Computed values

When the (10-10) facet of TiMoN2 (P-3m1, trigonal) (12.3 Å film) is calculated with DFT-PBEsol, the surface formation energy is 1.81 J/m2.

When ordered CdS0.6Se0.4 (R3m, rhombohedral) is calculated with DFT-PBE, the cell volume per atom is 27.5 A^3/atom.

When ordered Zr0.5Ti0.5N (P4/mmm, tetragonal) is calculated with MACE-MPA-0 (machine-learned potential), the cell volume per atom is 11.1 A^3/atom.

We ran DFT (r2SCAN) on Ni6Ge2P (P-62m) (remark: doubtful: it includes the strain energy of another functional's geometry) and found that its ΔEf is -0.38 eV per atom.

When neutral V_Nb in NbReSi4 (C2/m, monoclinic) (36-atom cell, from the pure elements) is calculated with DFT-PBE, the formation energy is 3.64 eV.

We ran DFT (LDA) on an isolated sheet of 1T-SnSe2 (P-3m1, trigonal) (1 layer) and found that its ionisation energy is 6.16 eV.

We ran DFT (r2SCAN) on YAl5N6 (P2/m, monoclinic) and found that its mass density is 4.549 g/cm³, its mean nearest-neighbour distance is 2.033 Å, its lattice constant a is 5.175 Å, its lattice constant b is 2.975 Å, its c is 7.300 Å and its lattice parameter β (conventional cell) is 90.09 degrees.

When Pb_Al (site 3 of 3) in ordered Ga0.25Al0.75As (R3m, rhombohedral) (1 in 12) is calculated with DFT-PBEsol (remark: doubtful: it includes the strain energy of another functional's geometry), the substitutional energy is 2.01 eV.

We ran MACE-MPA-0 (machine-learned potential) on InAlPAs (Pmn2_1, orthorhombic) and found that its cell volume per atom is 24.8 A^3/atom.

When a sheet of rhombohedral Sb2Se3 (R-3m) (3 layers) is calculated with HSE06+D3(BJ), the theoretical electronic band gap is 0.34 eV. In the lab, bulk Sb2Se3 (phase not stated) shows a band gap of 1.2 eV (direct, approximate).

We ran HSE03 on neutral V_N (site 4 of 4) in InAl5N6 (R3, rhombohedral) (24-atom cell) (remark: doubtful: the moment doesn't fit the electron count, so bands are partly filled on this k-mesh) and found that its theoretical largest energy gap near the Fermi level is 2.762 eV, its theoretical highest occupied to lowest unoccupied eigenvalue gap is 0.000 eV, its net magnetic moment of the simulation cell (spin only) is 0.750 μB and its largest local magnetic moment (spin contribution) is 0.049 μB.

We ran DFT (r2SCAN) on the (110) facet of ZrSnS4 (Imma, orthorhombic) (10.2 Å film) and found that its electron affinity is 4.94 eV.

We ran LAK on TaNb3C4 (Pm-3m) and found that its density of states N(E) averaged over approximately EF ± 0.4 eV is 0.337 states/eV per atom and its enthalpy of mixing ΔH_mix from the Fm-3m end members TaC and NbC is -2.753 meV atom⁻¹.

When RbNaF2 (P4/mmm) is calculated with DFT (LDA), the theoretical direct band gap is 4.706 eV.

We ran DFT-PBE on AlB2-type YB2 (remark: doubtful: it includes the strain energy of another functional's geometry) and found that its ΔEf is -0.57 eV per atom.

We ran DFT-PBEsol on an isolated sheet of Ge4H (remark: doubtful: the gap is so narrow that the bands may be crossed or inverted) and found that its theoretical direct band gap is 0.025 eV.